First-principles data

crystal  space group  system  method  remark  result  experiment
strontium stannate  Imma, No. 74  Ir_Sr, substitution level 1/8  r²SCAN+rVV10  doubtful: the result may have an error that comes from the set-up or the analysis  largest single-site spin moment (m_max) 2.192 μB  -
Nb2W2Mo3  C2/m  (100) surface, 14.9 Å film  LDA  doubtful: it includes the strain energy of another functional's geometry  specific surface energy 3.49 J/m2  -
Bi2La4AsN2(010)  C2/m, No. 12  8.3-Å-thick slab  r²SCAN+SOC  doubtful: it includes the strain energy of another functional's geometry  specific surface energy 0.77 J/m2  -
barium copper bismuth selenide BaCuBiSe3  P2_1/m, No. 11  (010) surface, 6.2-Å-thick slab  HSEsol  -  electron affinity 3.29 eV  -
ScGaAl  Pnma  (010) surface, 8.1 Å film  HSE06  -  near-Fermi-level density of states (DOS, window half-width ≈ 0.2 eV) 0.417 states/eV per atom  -
RhBO3  R-3c, No. 167  Pt_Rh, substitution level 1/8  HSE06  -  theoretical largest energy gap near the Fermi level 1.512 eV; theoretical E_gap (HOMO-LUMO) 0.970 eV; net magnetic moment of the simulation cell (spin only) 1 μB; largest single-site spin moment (m_max) 0.607 μB  -
strontium iodide(010)  Pbca, No. 61  22.7-Å-thick slab  PBEsol+D3(BJ)  -  electron affinity 2.55 eV  -
PrTeCl(100)  P4/nmm, No. 129  4.4-Å-thick slab  PBEsol+U  -  VBM depth below vacuum 5.70 eV  -
barium calcium titanium hydride BaCa2Ti2H14  I4/mmm, No. 139  neutral V_H (4-fold site), 38-atom supercell, referenced to the pure elements  r2SCAN  -  defect formation energy 0.63 eV  -
intermetallic BaAu2Ga2  I4/mmm, No. 139  -  PBEsol  -  formation enthalpy -0.58 eV atom⁻¹  -
intermetallic CsRbMgSn  Amm2, No. 38  Sb_Sn (site 1 of 2), substitution level 1/8  optB88-vdW  doubtful  net magnetic moment of the simulation cell (spin only) 0.261 μB; largest single-site spin moment (m_max) 0.050 μB  -
intermetallic PdAuBi6  R-3, No. 148  -  HSE06  doubtful: it includes the strain energy of another functional's geometry  formation enthalpy -0.06 eV atom⁻¹  -
galena (PbS)  Fm-3m  -  sX-LDA  -  theoretical largest energy gap near the Fermi level 0.516 eV; theoretical E_gap (HOMO-LUMO) 0.516 eV  band gap = 0.41 eV (cubic, 298 K)
nickel germanate  I4_1/amd, No. 141  Pt_Ni, substitution level 1/8  SCAN+rVV10  doubtful: it includes the strain energy of another functional's geometry  substitution energy E_sub 4.60 eV  -
intermetallic PdAu6Sn  P-6m2, No. 187  -  AM05  -  near-Fermi-level density of states (DOS, window half-width ≈ 0.4 eV) 0.318 states/eV per atom  -
InAlS2  Pnma  -  HSE06  doubtful: it includes the strain energy of another functional's geometry  formation enthalpy -0.82 eV atom⁻¹  -
nickel monoaluminide  P3m1, No. 156  -  PBEsol  -  near-Fermi-level density of states (DOS, window half-width ≈ 0.2 eV) 0.581 states/eV per atom  -
Cd2La2PSbO2  P4mm, No. 99  -  r²SCANh  -  theoretical largest energy gap near the Fermi level 1.643 eV; theoretical E_gap (HOMO-LUMO) 1.643 eV  -
ordered WS1.5Te0.5  P2/m, No. 10  two-dimensional (2D) nanosheet, 3-layer-thick film  TASK  -  CBM effective mass 0.52 m₀  -
magnesium silver tin selenide MgAg2SnSe4  I-4, No. 82  -  HSE06  -  theoretical largest energy gap near the Fermi level 1.299 eV; theoretical E_gap (HOMO-LUMO) 1.299 eV  -
calcium lead iodide Ca2PbI6  P-31m, No. 162  two-dimensional (2D) nanosheet, 3-layer-thick film  r2SCAN  -  electron affinity 2.89 eV  -
intermetallic TaPtCuZn(110)  F-43m, No. 216  13.0-Å-thick slab  OFR2  -  work function 4.56 eV  -
zirconium(IV) sulfide(001)  Fd-3m, No. 227  5.1-Å-thick slab  r²SCAN+SOC  -  theoretical VBM–CBM gap 1.68 eV  bulk ZrS2 (P-3m1): band gap = 1.82 eV
Ca2CrTaO6  C2/m  -  r2SCAN  not the ground state  largest single-site spin moment (m_max) 2.511 μB  -
intermetallic Mg2Au3Hg4  C2/m, No. 12  -  PBEsol  -  density 13.87 g/cm³; nearest-neighbor distance averaged over all atoms 2.856 angstrom; lattice parameter a 10.43 angstrom; unit cell dimension b 3.864 angstrom; unit-cell parameter c 8.906 angstrom; conventional-cell β 105.9 °  -
MgNiO3  Pnma  (001) surface, 7.3 Å film  PBEsol  -  work function 6.04 eV  -
intermetallic Ru4Ir(10-11)  R-3m, No. 166  6.9-Å-thick slab  BEEF-vdW  -  near-Fermi-level density of states (DOS, window half-width ≈ 0.2 eV) 1.363 states/eV per atom  -
Ce4Te3SeF4  I4mm, No. 107  -  PBEsol  -  density 7.193 g/cm³; nearest-neighbor distance averaged over all atoms 2.734 angstrom; lattice parameter a 5.800 angstrom; unit-cell parameter c 15.07 angstrom; average bond length from Te to its 13 closest atoms 3.380 angstrom; average bond length from Se to its 13 closest atoms 3.347 angstrom  -
hafnium ditelluride  P-3m1, No. 164  neutral F_i, 27-atom supercell at -2.4% equibiaxial strain parallel to (0001), Hf-rich growth conditions  PET-MAD-S 1.6 (machine-learned potential)  doubtful: it includes the strain energy of another functional's geometry  defect formation energy -1.92 eV  -
CuAuSeS3(001)  P2_1/m, No. 11  15.3-Å-thick slab  HSE06  -  nearest-neighbor distance averaged over all atoms 2.215 angstrom; slab thickness d between the centres of the outermost atoms 13.27 angstrom; separation of the closest pair of atoms 2.059 angstrom  -
HgCd4SeTe4  Imm2, No. 44  -  HSE06  -  theoretical VBM–CBM gap 1.00 eV  -
hafnium niobium carbide HfNb2C3  P-3m1, No. 164  -  MACE-MPA-0 (machine-learned potential)  -  GH 184.2 GPa; isotropic Young's modulus in the Voigt–Reuss–Hill (VRH) scheme 461.4 GPa; elastic constant C11 539.4 GPa; elastic constant C12 174.0 GPa; elastic constant C13 207.2 GPa; elastic constant C33 538.6 GPa  -